Calculated properties

r²SCAN run on Ca-Ir-Al-Ga compound Ca6Ir6AlGa2 in Immm finished: density of states N(E) averaged over approximately EF ± 0.4 eV = 0.453 states/eV per atom, formation energy referenced to the Immm phases of Ca2Ir2Ga and Ca2Ir2Al = -0.128 meV atom⁻¹
HISS run on In-Cu-Au-Sn compound In2CuAu3Sn3 in P3m1, neutral In-site vacancy (4-fold site), 36 atoms per supercell finished: density of states N(E) averaged over approximately EF ± 0.4 eV = 0.315 states/eV per atom
LDA run on ScYCSe in P63mc finished: density of states N(E) averaged over approximately EF ± 0.4 eV = 0.115 states/eV per atom
HSE06 run on Na-Li-Au compound Na2LiAu3 in P63/mmc finished: density of states N(E) averaged over approximately EF ± 0.4 eV = 0.219 states/eV per atom
r²SCAN run on Mg-Ti-Rh-Zn compound MgTiRh4Zn2 in P4/mmm, neutral Rh-on-Mg antisite, 32 atoms per supercell finished: density of states N(E) averaged over approximately EF ± 0.4 eV = 0.488 states/eV per atom
rev-vdW-DF2 run on Pt-Al compound Pt2Al3 in P-3m1 finished: density of states N(E) averaged over approximately EF ± 0.4 eV = 0.193 states/eV per atom
r²SCAN run on strontium bismuth sulfide (Sr3BiS4) in I4/mmm finished: density of states N(E) averaged over approximately EF ± 0.4 eV = 0.143 states/eV per atom
SOGGA run on MAX-phase GaTi2C, Mg atom occupying a Ti lattice site, on 1 of 16 sublattice sites finished: density of states N(E) averaged over approximately EF ± 0.4 eV = 0.420 states/eV per atom
r²SCAN run on Ca2ZnGa3Al4 in P-4m2, neutral Ga vacancy (4-fold site), 30-atom cell finished: density of states N(E) averaged over approximately EF ± 0.4 eV = 0.287 states/eV per atom
r²SCAN run on Ti-Cr-Co compound Ti2CrCo in P4/mmm, neutral Co-site vacancy, 32 atoms per supercell finished: density of states N(E) averaged over approximately EF ± 0.4 eV = 0.723 states/eV per atom, spin polarisation near the Fermi level = -38.83 %, net spin magnetisation per cell = 10.7 Bohr magnetons, maximum site-projected spin moment = 2.005 Bohr magnetons
r²SCAN run on zirconium titanium niobium nitride (Zr2TiNb2N5) in I4mm, Se atom occupying a N lattice site (next to 2 Nb and 4 Zr), on 1 of 25 sublattice sites finished: density of states N(E) averaged over approximately EF ± 0.4 eV = 0.391 states/eV per atom
r²SCAN run on calcium manganese ruthenium germanide (CaMnRuGe2) in I-4m2 finished: density of states N(E) averaged over approximately EF ± 0.4 eV = 0.436 states/eV per atom, spin polarisation near the Fermi level = -14.00 %, maximum site-projected spin moment = 3.485 Bohr magnetons
r²SCAN run on lanthanum copper oxide (LaCu3O4) in Pm-3n, Zn atom occupying a Cu lattice site, on 1 of 12 sublattice sites finished: density of states N(E) averaged over approximately EF ± 0.4 eV = 0.379 states/eV per atom
PBEsol run on yttrium carbide (Y5C) in R-3m, P atom occupying a C lattice site, on 1 of 4 sublattice sites finished: density of states N(E) averaged over approximately EF ± 0.4 eV = 1.220 states/eV per atom
PBEsol run on Co-Pt compound CoPt5 in P-62m, Al atom occupying a Pt lattice site (next to 2 Co and 10 Pt), on 1 of 30 sublattice sites finished: density of states N(E) averaged over approximately EF ± 0.4 eV = 1.336 states/eV per atom, spin polarisation near the Fermi level = -31.53 %, maximum site-projected spin moment = 2.100 Bohr magnetons
MVS run on lanthanum iridium telluride (La6IrTe2) in P31m finished: density of states N(E) averaged over approximately EF ± 0.4 eV = 1.010 states/eV per atom
LDA run on Mg-Hf-Bi compound MgHfBi in I4/mmm, Ti atom occupying a Hf lattice site, on 1 of 10 sublattice sites finished: density of states N(E) averaged over approximately EF ± 0.4 eV = 0.472 states/eV per atom
PBEsol run on Hf-Ni-Zn-Al compound HfNi2ZnAl4 in I4/mmm, Ta atom occupying a Hf lattice site, on 1 of 4 sublattice sites finished: density of states N(E) averaged over approximately EF ± 0.4 eV = 0.363 states/eV per atom
vdW-DF-C09 run on calcium lanthanum iron oxide (Ca2LaFe3O9) in P-3m1 finished: density of states N(E) averaged over approximately EF ± 0.4 eV = 0.322 states/eV per atom, spin polarisation near the Fermi level = -50.72 %, maximum site-projected spin moment = 2.676 Bohr magnetons
r²SCAN run on Ru-Pt-Ga compound Ru2PtGa3 in P4/mmm finished: density of states N(E) averaged over approximately EF ± 0.4 eV = 0.442 states/eV per atom
optB86b-vdW run on V5Al in C2/m finished: density of states N(E) averaged over approximately EF ± 0.4 eV = 1.111 states/eV per atom
r2SCAN+D4 run on Sr2Au3Ga4Bi in P-4m2, neutral Ga vacancy (site 2 of 3), 30-atom cell finished: density of states N(E) averaged over approximately EF ± 0.4 eV = 0.394 states/eV per atom
HSE12s run on barium copper silicide (BaCuSi) in P213 finished: density of states N(E) averaged over approximately EF ± 0.4 eV = 0.494 states/eV per atom
PBEsol run on titanium niobium molybdenum sulfide (TiNbMoS6), 2D form (remark: doubtful: the average over energy may be far from the value at the Fermi level itself, and can even change the other way) finished: density of states N(E) averaged over approximately EF ± 0.4 eV = 0.631 states/eV per atom